Calculated properties

orthorhombic NdPS (Pnma) | r²SCAN (remark: 4f levels left out) | bandgap pressure coefficient α<sub>P</sub>: 21.5 meV/GPa | theoretical volume deformation potential of the band gap a<sub>V</sub>: -1.71 eV | theoretical volume deformation potential of the minimum direct band gap: 0.88 eV | bulk modulus B: 79.8 GPa
orthorhombic BaSrAl<sub>4</sub>O<sub>8</sub> (Imm2) | r²SCAN | bandgap pressure coefficient α<sub>P</sub>: 64.6 meV/GPa | theoretical volume deformation potential of the band gap a<sub>V</sub>: -5.83 eV | theoretical volume deformation potential of the minimum direct band gap: -5.07 eV | bulk modulus B: 90.2 GPa
monoclinic CaYAgTe<sub>3</sub> (P2<sub>1</sub>/m) | r2SCAN+rVV10 | bandgap pressure coefficient α<sub>P</sub>: -53.3 meV/GPa | theoretical volume deformation potential of the band gap a<sub>V</sub>: 2.17 eV | theoretical volume deformation potential of the minimum direct band gap: 1.73 eV | bulk modulus B: 40.7 GPa
orthorhombic KBaPS<sub>4</sub> (Pnma) | r2SCAN+rVV10 | bandgap pressure coefficient α<sub>P</sub>: -197 meV/GPa | theoretical volume deformation potential of the band gap a<sub>V</sub>: 3.71 eV | theoretical volume deformation potential of the minimum direct band gap: 3.47 eV | bulk modulus B: 18.8 GPa
tetragonal LiSrN (P4<sub>2</sub>/mmc) | r²SCAN | bandgap pressure coefficient α<sub>P</sub>: 9.0 meV/GPa | theoretical volume deformation potential of the band gap a<sub>V</sub>: -0.52 eV | theoretical volume deformation potential of the minimum direct band gap: -2.47 eV | bulk modulus B: 58.3 GPa
orthorhombic C<sub>10</sub>H<sub>8</sub>Cl<sub>2</sub>MnN<sub>2</sub> (Pban) | r2SCAN+rVV10 | bandgap pressure coefficient α<sub>P</sub>: -111 meV/GPa | theoretical volume deformation potential of the band gap a<sub>V</sub>: 2.39 eV | theoretical volume deformation potential of the minimum direct band gap: 2.35 eV | relative change in magnetic moment per unit volumetric strain, (dM/M)/(dV/V): 0.04 | bulk modulus B: 21.5 GPa
monoclinic Sr<sub>2</sub>Zn<sub>2</sub>P<sub>3</sub> (C2/m) | r²SCAN | bandgap pressure coefficient α<sub>P</sub>: -10.8 meV/GPa | theoretical volume deformation potential of the band gap a<sub>V</sub>: 0.66 eV | theoretical volume deformation potential of the minimum direct band gap: 0.36 eV | bulk modulus B: 61.5 GPa
rhombohedral RbDyS<sub>2</sub> (R-3m) | r2SCAN+rVV10 (remark: 4f levels left out) | bandgap pressure coefficient α<sub>P</sub>: -45.0 meV/GPa | theoretical volume deformation potential of the band gap a<sub>V</sub>: 2.23 eV | theoretical volume deformation potential of the minimum direct band gap: 2.28 eV | bulk modulus B: 49.5 GPa
tetragonal Sm<sub>2</sub>Fe<sub>2</sub>O<sub>3</sub>Se<sub>2</sub> (I4/mmm) | r²SCAN (remark: 4f levels left out; 4f moments left out) | bandgap pressure coefficient α<sub>P</sub>: -3.6 meV/GPa | theoretical volume deformation potential of the band gap a<sub>V</sub>: 0.30 eV | theoretical volume deformation potential of the minimum direct band gap: 0.25 eV | relative change in magnetic moment per unit volumetric strain, (dM/M)/(dV/V): 0.12 | bulk modulus B: 84.1 GPa
monoclinic C<sub>18</sub>H<sub>38</sub>N<sub>4</sub>O<sub>7</sub> (C2) | r2SCAN+rVV10 | bandgap pressure coefficient α<sub>P</sub>: 8.3 meV/GPa | theoretical volume deformation potential of the band gap a<sub>V</sub>: -0.10 eV | theoretical volume deformation potential of the minimum direct band gap: 0.05 eV | bulk modulus B: 12.6 GPa
Cs2Mg3SnAs4 (Cm) | r2SCAN+rVV10 | bandgap pressure coefficient α<sub>P</sub>: 29.2 meV/GPa | theoretical volume deformation potential of the band gap a<sub>V</sub>: -0.99 eV | theoretical volume deformation potential of the minimum direct band gap: -0.99 eV | bulk modulus B: 34.0 GPa
trigonal YCrTeO<sub>6</sub> (P-31c) | r2SCAN+U | bandgap pressure coefficient α<sub>P</sub>: 20.7 meV/GPa | theoretical volume deformation potential of the band gap a<sub>V</sub>: -3.25 eV | theoretical volume deformation potential of the minimum direct band gap: -1.62 eV | relative change in magnetic moment per unit volumetric strain, (dM/M)/(dV/V): 0.12 | bulk modulus B: 157 GPa
orthorhombic Sr<sub>2</sub>SnSe<sub>3</sub>F<sub>2</sub> (Pnma) | r²SCAN | bandgap pressure coefficient α<sub>P</sub>: 9.2 meV/GPa | theoretical volume deformation potential of the band gap a<sub>V</sub>: -0.43 eV | theoretical volume deformation potential of the minimum direct band gap: -0.43 eV | bulk modulus B: 46.3 GPa
B-tantalum pentoxide | r²SCAN | bandgap pressure coefficient α<sub>P</sub>: 26.0 meV/GPa | theoretical volume deformation potential of the band gap a<sub>V</sub>: -3.36 eV | theoretical volume deformation potential of the minimum direct band gap: -4.09 eV | bulk modulus B: 129 GPa
monoclinic AuVO<sub>4</sub> (Cc) | r2SCAN+rVV10 | bandgap pressure coefficient α<sub>P</sub>: -17.2 meV/GPa | theoretical volume deformation potential of the band gap a<sub>V</sub>: 0.39 eV | theoretical volume deformation potential of the minimum direct band gap: 0.68 eV | bulk modulus B: 22.6 GPa
C9H11NO3S (P21/m) | r2SCAN+rVV10 | bandgap pressure coefficient α<sub>P</sub>: -26.2 meV/GPa | theoretical volume deformation potential of the band gap a<sub>V</sub>: 0.31 eV | theoretical volume deformation potential of the minimum direct band gap: 0.23 eV | bulk modulus B: 11.9 GPa